DFT results

elementary step CH$_{3}$CHOH* + * → CH$_{3}$CHO* + H* on Rh(111); harmonic transition-state theory on r2SCAN+rVV10//rev-vdW-DF2 (remark: the same calculation in rev-vdW-DF2 missed its lab check on barriers; the slab's lower magnetic state isn't used); lg(k$_{fwd}$/s⁻¹) at 200 °C: 6.8; lg(k$_{fwd}$/s⁻¹) at 300 °C: 7.9; lg(k$_{fwd}$/s⁻¹) at 400 °C: 8.7; log₁₀(k_−1/s⁻¹), reverse step, per site with θ = 1 for each reacting adsorbate, T = 300 °C: 4.0
dissociation of adsorbed cyclo[C(CC)CHCHCHCHCH] into cyclo[C(CC)CCHCHCHCH]* and H* on Ru(10$\bar{1}$5); harmonic transition-state theory on optB88-vdW//rev-vdW-DF2 (remark: the same calculation in rev-vdW-DF2 missed its lab check on barriers); lg(k$_{fwd}$/s⁻¹) at 200 °C: 6.1; lg(k$_{fwd}$/s⁻¹) at 300 °C: 7.3; lg(k$_{fwd}$/s⁻¹) at 400 °C: 8.1; log₁₀(k_−1/s⁻¹), reverse step, per site with θ = 1 for each reacting adsorbate, T = 300 °C: 6.8